Computed values

With HSE06 (relaxed in HSE06), we obtain for H interstitial in amorphous In-Ti-O (In:Ti = 5:1) (sample #1, 155 atoms) (remark: a learned potential made the glass; the activation energy is too high, to judge by measurements on In-Ga-Zn oxides; the highest saddle's energy is only estimated) a long-range migration barrier from the deepest site (charge +1) of 1.47 eV.